{"compound": "Ta(110) (clean)", "system": "band of the bend of CH bonded to two C and two Ta (mixed with the bend of CH bonded to two C and Ta; C-C stretch of CH bonded to two C and Ta; the 4th highest in wavenumber of 9 such; 2 modes per cell) at the reacting site after the step RuCp2 → Ru(C5H5)* + C5H5*, 1.2 nm² cell", "method": "r²SCAN+rVV10", "remark": "such values missed their lab check in r2SCAN+rVV10; the product may have lower forms", "position of the band's lowest-lying mode in the harmonic approximation [cm⁻¹]": 1011, "harmonic wave number of the uppermost mode in the band [cm⁻¹]": 1045}
{"compound": "AuAl2", "space_group": "Fm-3m", "system": "Ni on Al's site", "method": "r2SCAN", "partial charge on nickel from Bader analysis [e]": 0.08, "local magnetic moment on Ni [μ_B]": 0, "relaxation volume [Å^3]": -3.7, "shortest nickel-gold distance [Å]": 2.62, "shortest nickel-aluminum distance [Å]": 2.95}
{"compound": "wurtzite aluminum nitride", "space_group": "P6_3mc", "system": "complex formed by a gallium-for-aluminum substitution and a silicon-for-aluminum substitution (Ga_Al–Si_Al), charge -1, Cs symmetry", "method": "RPBE at r²SCAN's lattice", "shortest Si–N bond length at the defect (72-site supercell, single k-point) [Å]": 1.695}
{"compound": "In2O3 in the amorphous state", "system": "reaction In-O + NH3 → In-NH2 + H-O of one molecule with one In-O bond, at one 2.21 Å bond picked for a low transition state, with the attacked In bonded to 5 O, and the leaving O to 4 In at angles of 86°, 94° and 146° to the bond", "method": "r²SCAN on r²SCAN+rVV10 geometries", "remark": "not checked against measurements; a learned potential made the glass; other bonds change too; the search is unsure in glasses with a metal; counted from a lower form of the glass", "reactant complex energy with respect to the isolated molecule and the empty glass [eV]": 0.72}
{"compound": "diamond cubic silicon", "space_group": "Fd-3m", "system": "silicon interstitial (Si_i), net spin 0 μB at charge 0 and 1 μB at charge -1", "method": "r2SCAN", "remark": "one charge would lose its carrier to a band", "generalised configuration coordinate offset ΔQ between the 0 and -1 charge states [amu^½ Å]": 1.05, "largest atomic displacement between the 0 and -1 charge states [Å]": 0.07}
{"compound": "OH adsorbed on the Ir(111) surface precovered with 7.8 × 10^14 CO/cm²", "system": "1.03 nm² cell", "method": "optB88-vdW//rev-vdW-DF2", "remark": "the same calculation in rev-vdW-DF2 missed its lab check on clean surfaces", "formation energy referenced to gas-phase H2O and H2 [eV]": 0.40, "adsorption energy relative to that on the clean surface (positive = destabilized) [eV]": 0.22}
{"compound": "amorphous SiO2 surface bearing 4.1 OH per square nanometer", "system": "etch step (*O)3SiF + CF4(g) → (*O)2SiF2 + *OCF3 (CF4 breaking the Si-O back bond), at the Si that starts bonded to F at 1.58, O at 1.60, O at 1.61 and O at 1.63 Å, whose 1.63 Å bond breaks, 1.45 nm² cell", "method": "HSE06-D3(BJ)//r²SCAN+rVV10", "remark": "r2SCAN+rVV10 missed its lab check on barriers; one patch of a glass that a learned potential made; one site of one small amorphous model; the reference surface relaxed to a lower form; the surface is metastable, as it has a lower form", "barrier height ΔE‡ above the adsorbed pre-reaction complex [eV]": 3.29, "TS energy relative to isolated reactants [eV]": 3.04, "reverse barrier height [eV]": 4.39, "ΔE‡_overall (maximum of E_j − E_i with state j after state i) [eV]": 3.29}
{"compound": "amorphous In-Ga-Zn-O (In:Ga:Zn = 5:1:6)", "system": "Zn atom (bonded to 4 O; 2.07 Å from the defect) at an O vacancy (charge +2; the missing O was bonded to 4 Zn; nearest metals Zn at 2.0 Å, Zn at 2.1 Å, Zn at 2.1 Å, Zn at 2.3 Å and Ga at 3.3 Å)", "method": "HSE06 on r²SCAN geometries", "remark": "such values missed their lab check; a learned potential made the glass", "⁶⁷Zn quadrupolar coupling constant C_Q [MHz]": 30.1}
{"compound": "a-Si2N2O (1.7 NH2 nm⁻², 3.4 OH nm⁻², 3.4 NH nm⁻²)", "system": "etch step (*N)(*O)2SiF + HF(g) → (*N)(*O)SiF2 + *OH (HF breaking the Si-O back bond), at the Si that starts bonded to F at 1.59, O at 1.62, O at 1.62 and N at 1.70 Å, whose 1.62 Å bond breaks, 1.18 nm² cell", "method": "HSE06-D3(BJ)//r²SCAN+rVV10", "remark": "one patch of a glass that a learned potential made; one site of one small amorphous model; the surface is metastable, as it has a lower form", "calculated pre-reaction bandgap of the thin slab with surface states [eV]": 5.27, "highest occupied level of the slab relative to the vacuum level before reaction [eV]": -6.69, "position of the slab's lowest empty level prior to reaction, with the vacuum level set to zero [eV]": -1.42, "calculated gap between the highest occupied and lowest unoccupied levels of the thin slab at the TS, including surface states [eV]": 5.32}
{"compound": "Cu(dmap)2 + OH → Cu(CH3N(CH3)CHCH(CH3)O)(dmap) + H2O in the gas phase", "system": "dmap: 1-dimethylamino-2-propoxide", "method": "ωB97M-V//ωB97X-D3(BJ)", "remark": "spin-contaminated", "Eckart tunnelling factor κ at 100 °C for the highest TS": 1, "Eckart tunnelling factor κ at 200 °C for the highest TS": 1, "Eckart tunnelling factor κ at 300 °C for the highest TS": 1, "Eckart tunnelling factor κ at 400 °C for the highest TS": 1}
{"compound": "diamond-cubic germanium", "system": "complex formed by a substitutional indium impurity and a substitutional sulfur impurity (In_Ge–S_Ge), at the measured lattice, charge +1, atom: S with 3 Ge at 2.46 to 2.47 Å and 1 In at 2.68 Å, part of the defect", "method": "r²SCAN ΔSCF", "remark": "such values missed their lab check, which had only other elements; one k-point can split like atoms by about 0.3 eV", "initial-state contribution to the S 2p core-level shift relative to substitutional S on the Ge site in charge state 0 [eV]": 0.85}
{"compound": "CH3N(CH)CH3(ads) → CH3N(CH)CH2(ads) + H(ads) on RuAl(110) with mixed Al/Ru termination", "method": "RPBE//rev-vdW-DF2", "activation energy (E_a) relative to the adsorbed reactant state [eV]": 0.54}
{"compound": "zinc-blende GaP", "space_group": "F-43m", "system": "Mo migration by the interstitial mechanism, path: the lowest for long-range travel, charge 0", "method": "PBEsol", "remark": "a change of spin could lower the barrier; not checked against measurements", "lowest principal component of the activation elastic dipole tensor, transition state minus the orientation average of the ground state (positive if the crystal expands) [eV]": 3.8, "middle principal value of the elastic dipole difference between the transition state and the orientational average of the ground state, positive for expansion [eV]": 10.6, "largest eigenvalue of ΔP_ij = P_ij(saddle) − ⟨P_ij(ground state)⟩ averaged over orientations (positive for lattice expansion) [eV]": 12.8}
{"compound": "h-boron nitride", "space_group": "P6_3/mmc", "system": "magnesium-for-boron substitution (Mg_B), at the measured lattice, charge +1, spin 1, about C3v symmetry, nucleus: N with 2 B at 1.43 Å and 1 Mg at 1.99 Å, with the most spin, mean of 3 alike", "method": "r²SCAN on HSE06 geometries", "remark": "in a test radical the isotropic part was over 25% off the all-electron value", "a_iso(¹⁴N) [MHz]": 29.0, "axial part b of the ¹⁴N hyperfine interaction (A∥ = a_iso + 2b) [MHz]": 13.8}
{"compound": "reaction Ti(N(CH3)2)2Cl2(g) + 3/2 [AlI3]2(g) + 9/2 H2(g) → TiAl(s) + 2 AlCl(g) + HN(CH3)2(g) + CH3NCH2(g) + 9 HI(g)", "method": "rev-vdW-DF2", "remark": "this method missed its lab check, putting depositions too far uphill", "electronic energy of reaction [eV]": 14.57, "Gibbs free energy of reaction at 200 °C and 1 bar partial pressure of each gas [eV]": 9.77, "Gibbs free energy of reaction at 300 °C and 1 bar partial pressure of each gas [eV]": 8.88, "Gibbs free energy of reaction at 400 °C and 1 bar partial pressure of each gas [eV]": 8.00}
{"compound": "m-zirconium dioxide", "system": "cobalt-for-zirconium substitution (Co_Zr), charge +1, spin 2, about C1 symmetry, nucleus: Co with 6 O at 1.73 to 2.19 Å, part of the defect and with the most spin", "method": "PBEsol on HSE06 geometries", "remark": "not checked against measurements; a lower, rearranged state exists; the ground state is unsure; another electronic state than HSE06's", "e²Qq/h (⁵⁹Co) [MHz]": 88.8}